crystal  symmetry  system  theory  d(B–N) for the nearest N atom among the neighbours of B and of its original site [Å]  k$_{stretch}$(B–N) for the N closest to B among those adjacent to it or to its initial site [eV/Å²]  length of each of the 3 shortest B–Si contacts, counting neighbors of B and of its unrelaxed position [Å]  k$_{stretch}$(B–Si) for the 3 nearest Si neighbouring B or its starting site [eV/Å²]
β-Si$_3$N$_4$  P6$_3$/m  $\mathrm{B_{N}}$ center, 2c (on the threefold axis) N site, neutral, B relaxed off the site  DFT (r2SCAN)  1.83  -0.4  1.93  14.1